When Sr3Ca3IrPt2 in P-62m is calculated with BEEF-vdW, the V/N is 29 Å^3/atom.
We ran our DFT code (LDA) on Pb in Cu at 340 °C and −0.5 GPa (remark: positive pressure is hydrostatic tension) and found that its activation energy for vacancy–solute exchange is 0.210 eV, its solute relaxation volume is 13.6 Å³, its attempt frequency (ν*) is 2.23 THz and its common logarithm of the diffusion constant of the solute in cm²/sec is -15.06.
We ran VASP (PBE, half hole) on the NC-Si(O)-Si-H dimer structure (ε = +1%) and found that its right-atom Si 2p core level shift is -0.09 eV.
We ran r2SCAN on Cu₄Si₄Zr₃ in Immm, #71 and found that its net magnetization is 0.0 μB per atom.
We ran our DFT code (r2SCAN) on 10^18.9 cm⁻³ Ga-doped silicon grown at a temperature of 1050 °C (remark: an upper limit) and found that its log10 of the compensating charge concentration in cm⁻³ is 12.
We ran PBE on the −0.5%-strained surface terminated by HO–Si–NH–Si(O)(O)–OH dimers and found that its ΔE(strain + steric) is -0.01 eV per dimer and its ionisation energy I is 4.22 eV.
When TlGeSbO6 in P312 is calculated with r2SCAN+rVV10, the enthalpy of formation is -1.5 eV atom⁻¹.
We ran r2SCAN on B₆Hf₂W in R-3m, #166 and found that its net magnetization is 0.0 μB per atom.
We ran r2SCAN+rVV10 on LuS₂Tl in P6₃/mmc, #194 and found that its V/N is 25 Å^3/atom.
When Ca₄P₄Si in P-43n, #218 is calculated with r2SCAN, the V/N is 23 Å^3/atom.
When BiCuOSe (bismuth copper selenium oxide) in P4/nmm, #129 is calculated with r2SCAN, the net magnetization is 0.0 μB per atom.
When AlSb (aluminium antimonide) is calculated with r2SCAN+rVV10, the enthalpy of formation is -0.2 eV atom⁻¹. In experiments on it, the formation enthalpy is -0.261 eV/atom (298 K).
When Al₁₂Pt in Cmmm, #65 is calculated with r2SCAN, the V/N is 16 Å^3/atom.
We ran r2SCAN+rVV10 on As₂HgSn in I-42d, #122 and found that its V/N is 28 Å^3/atom.
When the (010) face of BaSi (barium monosilicide) in Cmcm, #63 is calculated with PBE, the surface energy σ is 0.2 J/m².
We ran r2SCAN on MgMoO₃ (112) in P-1, #2 and found that its surface energy σ is 1.2 J/m².
When As₂O₃ (arsenious oxide) in P6/mmm, #191 is calculated with vdW-DF3-opt2, the net magnetization is 0.0 μB per atom.
When SiO2: α-quartz with 2 H added, structure 8895ed is calculated with our DFT code (PBEsol), the E − E_start is -2.62 eV.
We ran r2SCAN on Ba2H2Te in I4/mmm and found that its computed electronic band gap is 2.0 eV.
When Cd-MOF-74 with Mg substituted at 2 of the six metal sites and H on the linker rings is calculated with r2SCAN-D4, the Eb(PH₃) is 80.4 kJ mol⁻¹, the theoretical density is 1.26 g/cm3 and the pore limiting diameter is 11 Å.
We ran r2SCAN on SrCuSb in P63/mmc and found that its V/N is 26 Å^3/atom.
When InP with 1×10¹⁵ cm⁻³ Cd at +0.5% strain is calculated with VASP (r2SCAN), the E_bind is 43.3 meV and the rms radial extent is 2.38 nm.
We ran HSE06, with the vacuum from r2SCAN+rVV10 on BiCl₂O₂Y (001) in Imma, #74 and found that its ionisation energy calculated with HSE06 is 7.94 eV and its E_vac − EC (HSE06) is 3.04 eV.
When Nb-doped HfO₂ (isolated dopant, Δμ(O) = −1 eV) is calculated with our DFT code (r2SCAN, Freysoldt), the binding energy (BE) is 0.000 eV.
When Pr₂O₂Te (praseodymium oxytelluride) in I4/mmm, #139 is calculated with r2SCAN, the theoretical density is 6.71 g/cm3 and the decomposition energy (negative if stable) is -186 meV atom⁻¹.
We ran r2SCAN on Ba4Sr15O19 in P-1 and found that its enthalpy of formation is -2.9 eV atom⁻¹.
When La₂Rh (211) in I4/mcm, #140 is calculated with PBE, the surface energy σ is 0.5 J/m².
When Si: the Si(001) surface with 1 P and 1 H added, structure a011e9 is calculated with our DFT code (PBEsol), the E − E_start is -1.62 eV.
We ran PBE on LiPtSr (10-11) in P6₃/mmc, #194 and found that its work function is 2.8 eV.
We ran r2SCAN on LaScO₃ (lanthanum scandium oxide) in Imma, #74 and found that its theoretical density is 5.79 g/cm3, its decomposition energy (negative if stable) is 16 meV atom⁻¹ and its atomisation energy per atom is 7.11 eV atom⁻¹. When LaScO3 (perovskite, Pnma) is measured, the density is 5.786 g/cm³ (from unit-cell volume).
We ran r2SCAN on the (110) surface of RbCaF3 in Pm-3m and found that its surface energy σ is 0.6 J/m².
When Cu₂GaZn in P4/nmm, #129 is calculated with r2SCAN, the theoretical density is 8.47 g/cm3, the decomposition energy (negative if stable) is 70 meV atom⁻¹, the atomisation energy per atom is 3.07 eV atom⁻¹ and the density of states at the Fermi level is 0.25 per eV per atom.